Calculated properties

With B3PW91, we obtain for S substituting for F (site 3 of 3) in Ge2SnF8 [C2/m] (1 in 24) (remark: doubtful: a hybrid seldom loses a moment, so this one has probably kept a false state from its start) a calculated maximum gap around the Fermi energy of 2.034 eV, a calculated energy of the lowest unoccupied state relative to the highest occupied state of 0.000 eV, a total magnetic moment per cell of 0.000 μ_B and a max. atomic spin moment m_s of 0.000 μ_B. Calculations on Mn substituting for Au in Na3AuO2 [P42/mnm] (1 in 8) with hybrid DFT (HSE06) yield a calculated maximum gap around the Fermi energy of 1.719 eV, a calculated energy of the lowest unoccupied state relative to the highest occupied state of 1.719 eV, a total magnetic moment per cell of 4 μ_B and a max. atomic spin moment m_s of 3.561 μ_B. Calculations on a neutral Cu vacancy in Cu2MnZrS4 [Fmm2] (32-atom cell, from the pure elements) with DFT (r2SCAN) (remark: doubtful) yield a defect formation energy of 1.1 eV. Calculations on a neutral Sc vacancy in Sc4MoAl3 [I4/mmm] (32-atom cell, from the pure elements) with SevenNet-l3i5 (machine-learned potential) yield a defect formation energy of 1.3 eV. With PET-OMAD-S (machine-learned potential), we obtain for In5Sn2 [C2/m, No. 12] a V/N of 26 Å³ per atom. With HSE06@PBE, we obtain for the point defect Va_Se (q = 0) in alpha-Bi2SeO5 [Aem2, No. 39] (32-atom simulation cell) (remark: doubtful) a calculated maximum gap around the Fermi energy of 1.948 eV. With vdW-DF-cx, we obtain for LaBiO3 [R-3] a V/N of 17 Å³ per atom. Calculations on P substituting for S (next to 1 Ca and 3 Mo) in CaMo6S8 [R-3] (1 in 16) with DFT (PBEsol) yield a substitution energy E_sub of 1.8 eV. Calculations on a neutral Nb vacancy in NbV2Ga2 [C2/m] (30-atom cell) with TASK yield a density of states N(E) averaged over approximately E_F ± 0.4 eV of 0.602 states/eV per atom. Calculations on the point defect Co_Ru in Y3RuO7 [C2221, No. 20] (1 of 4 replaced) with r²SCANh (remark: not the ground state) yield a calculated energy of the lowest unoccupied state relative to the highest occupied state of 1.274 eV, a total magnetic moment per cell of 11 μ_B and a max. atomic spin moment m_s of 1.854 μ_B. With hybrid DFT (HSE06), we obtain for a neutral H interstitial in RuRh2 [P-3m1] (27-atom cell, Ru-rich) (remark: doubtful: it includes the strain energy of another functional's geometry) a defect formation energy of 0.0 eV. Calculations on Ga7As6Sb [Cm, No. 8] with DFT (r2SCAN) yield a unit-cell parameter a of 7.026 Å, a lattice constant b of 4.056 Å and a lattice constant c of 23.31 Å.